Computed values

CuAl$_{5}$ (space group P2/m, No. 10), (001) slab, 13.3 Å film by LDA -> density of electronic states g(E) within roughly 0.2 eV on either side of the Fermi level 0.384 states/eV per atom
iridium, (110) slab, 5.5 Å film by LDA -> density of electronic states g(E) within roughly 0.2 eV on either side of the Fermi level 1.834 states/eV per atom
indium bismuthide (space group P6$_{3}$/mmc, No. 194), (10-10) slab, 14.4 Å film by PBE+D3(BJ) -> density of electronic states g(E) within roughly 0.2 eV on either side of the Fermi level 0.551 states/eV per atom
L12 ZrIr3 (space group Pm-3m), (111) surface, 9.2 Å film by BLYP -> density of electronic states g(E) within roughly 0.2 eV on either side of the Fermi level 1.081 states/eV per atom
NiFe, film, in (101) orientation,, about 10 Å thick ({111} on the underlying cubic axes) by PBEsol -> density of electronic states g(E) within roughly 0.2 eV on either side of the Fermi level 0.907 states/eV per atom, spin polarization near the Fermi level -62.90 %, largest local spin magnetic moment μ$_{spin}$ 2.840 μB
B2 CaCd, (110) slab, 13.3 Å film by PBEsol (remark: doubtful) -> density of electronic states g(E) within roughly 0.2 eV on either side of the Fermi level 0.645 states/eV per atom
γ′-TaCo$_{3}$, (111) slab, 4.2 Å film by PBE -> density of electronic states g(E) within roughly 0.2 eV on either side of the Fermi level 1.972 states/eV per atom
D022 NbPd3 (space group I4/mmm), (100) surface, 5.8 Å film by r2SCAN -> density of electronic states g(E) within roughly 0.2 eV on either side of the Fermi level 0.927 states/eV per atom
ScAuGe (space group P6$_{3}$mc, No. 186), (11-20) slab, 4.4 Å film by r2SCAN -> density of electronic states g(E) within roughly 0.2 eV on either side of the Fermi level 0.312 states/eV per atom
Al3In (space group I4/mmm) by r2SCAN -> density of electronic states g(E) within roughly 0.2 eV on either side of the Fermi level 0.384 states/eV per atom, avg. Fermi velocity v$_{F}$ 15.34 10⁵ m/s
SiSn (space group P63/mmc), (11-20) surface, 5.7 Å film by PBEsol -> density of electronic states g(E) within roughly 0.2 eV on either side of the Fermi level 0.554 states/eV per atom
Ru$_{5}$Rh$_{2}$ (space group C2/m, No. 12), (100) slab, 4.4 Å film by r²SCAN+SOC -> density of electronic states g(E) within roughly 0.2 eV on either side of the Fermi level 1.482 states/eV per atom